Compound, Symmetry, Method, Result
Na2LiSrCa2Mg3Sb2PTe3, Cm, r²SCANh, cell volume per atom 28.4 Å^3/atom
rhombohedral Ca2Zr7O16, No. 148, r²SCAN, cell volume per atom 12.4 Å^3/atom
cubic HgTe2, No. 205, r²SCAN+rVV10, enthalpy of formation -0.01 eV atom⁻¹
monoclinic Hf2ZrO, No. 9, r²SCAN, mass density 11.06 g cm⁻³; decomposition energy (negative if stable) 6 meV/atom; E_coh 6.79 eV atom⁻¹; density of states at the Fermi energy 0.27 per eV per atom